Simulation summary

| crystal | symmetry | system | theory | H − H(P-4m2) [meV atom⁻¹] |
|---|---|---|---|---|
| monoclinic SiZrO4 | P2_1/c | pressure: 3 GPa | PET-OMat-S (machine-learned potential) | -325.9 |